First-principles data

Formula; Case; Method; Remark; Total energy difference with respect to the Pca2_1 ferroelectric film [meV per formula unit]
polar orthorhombic HfO2 (space group Pca2₁); pinned to the (011) surface mesh of the polar phase at +3% biaxial strain, own lowest-energy film orientation; HSE06 on r2SCAN+rVV10 geometries; not checked against measurements; 0.0